Calculated properties

- cristobalite-type BAsO4 in I-4, at 300 K: DFT-r2SCAN lattice thermal conductivity 39 W m⁻¹ K⁻¹, isotopically pure lattice thermal conductivity 39 W m⁻¹ K⁻¹, lattice thermal conductivity κL for 100 nm grains 20 W m⁻¹ K⁻¹, lattice thermal diffusivity 18 mm²/s, heat capacity at constant volume (Cv) 2.12 MJ/(m³ K), anharmonic phonon line width in % of frequency (heat-capacity-weighted average) 0.70